Calculated properties

With r²SCAN, we obtain for potassium titanium sulfide (KTi6S8) (space group P-3) an interband ε2 (3 eV) of 4.6 and an interband ε2 (5 eV) of 6.7.

Calculations on ZrZn2Ga3 (space group Cmmm) with r²SCAN yield an interband ε2 (0.5 eV) of 46, an interband ε2 (0.75 eV) of 30, an interband ε2 (1 eV) of 27, an interband ε2 (1.25 eV) of 33, an interband ε2 (1.5 eV) of 41 and an interband ε2 (2 eV) of 37.

Calculations on intermetallic RhIr2Pt2 (space group C2/m) with r²SCAN yield an interband ε2 (3 eV) of 15 and an interband ε2 (5 eV) of 4.3.

With r²SCAN, we obtain for intermetallic NbV2Mo6 (space group P-1) an interband ε2 (0.5 eV) of 71, an interband ε2 (0.75 eV) of 41, an interband ε2 (1 eV) of 39, an interband ε2 (1.25 eV) of 39, an interband ε2 (1.5 eV) of 35 and an interband ε2 (2 eV) of 28.

Calculations on intermetallic YCu8Zn4 (space group I4/mmm) with r²SCAN yield an interband ε2 (3 eV) of 8.7 and an interband ε2 (5 eV) of 5.7.

Calculations on lanthanum aluminum silicide (La3Al4Si4) (space group Immm) with r²SCAN yield an interband ε2 (0.5 eV) of 104, an interband ε2 (0.75 eV) of 54, an interband ε2 (1 eV) of 42, an interband ε2 (1.25 eV) of 38, an interband ε2 (1.5 eV) of 25 and an interband ε2 (2 eV) of 15.

Calculations on barium copper sulfide (BaCu2S3) (space group Immm) with r²SCAN yield an interband ε2 (3 eV) of 1.8 and an interband ε2 (5 eV) of 7.0.

Calculations on Ti2Rh6B (space group Fm-3m) with r²SCAN yield an interband ε2 (3 eV) of 29 and an interband ε2 (5 eV) of 6.4.

With r²SCAN, we obtain for V5Cr4Au (space group P4/mmm) an interband ε2 (0.5 eV) of 81, an interband ε2 (0.75 eV) of 46, an interband ε2 (1 eV) of 34, an interband ε2 (1.25 eV) of 28, an interband ε2 (1.5 eV) of 21 and an interband ε2 (2 eV) of 22.

Calculations on V4NiGeC2 (space group P-6m2) with r²SCAN yield an interband ε2 (3 eV) of 13 and an interband ε2 (5 eV) of 14.

Calculations on Ce2TiReN6 (space group P21/c) with r²SCAN yield an interband ε2 (0.5 eV) of 16, an interband ε2 (0.75 eV) of 13, an interband ε2 (1 eV) of 11, an interband ε2 (1.25 eV) of 14, an interband ε2 (1.5 eV) of 17 and an interband ε2 (2 eV) of 18.

With r²SCAN, we obtain for NiCu2Zn (space group C2/m) an interband ε2 (0.5 eV) of 48, an interband ε2 (0.75 eV) of 27, an interband ε2 (1 eV) of 25, an interband ε2 (1.25 eV) of 22, an interband ε2 (1.5 eV) of 18 and an interband ε2 (2 eV) of 15.

Calculations on intermetallic YZr2Ga6 (space group P6/mmm) with r²SCAN yield an interband ε2 (3 eV) of 17 and an interband ε2 (5 eV) of 13.

Calculations on rock-salt scandium monoselenide with r²SCAN yield an interband ε2 (3 eV) of 1.0 and an interband ε2 (5 eV) of 8.1.

With r²SCAN, we obtain for intermetallic Zr2CuAu (space group Pmma) an interband ε2 (3 eV) of 15 and an interband ε2 (5 eV) of 9.6.

Calculations on intermetallic SrPt2Zn3 (space group P6/mmm) with r²SCAN yield an interband ε2 (3 eV) of 7.0 and an interband ε2 (5 eV) of 5.5.